DFT results

SiO2(101) (α-cristobalite, 4.9 single silanols/nm²), band of the Si-O stretch of OH bonded to Si (mixed with the bend of OH bonded to Si; motion of the slab's own bonds; the lower in wavenumber of 2 such; 2 modes per cell) at the reacting site after the step O-Hf(C5H5)(OH)2* + H2O → O-Hf(OH)3* + CpH (earlier: HfCp(NMe2)3 binds at O-H and loses NMe2 as HNMe2, then H2O replaces the grafted group's NMe2 with OH, releasing HNMe2 (twice)), 1.6 nm² surface cell
functional: rev-vdW-DF2
remark: not checked against measurements; the product may have lower forms
infrared intensity (per cell, field normal to the surface): 150 km/mol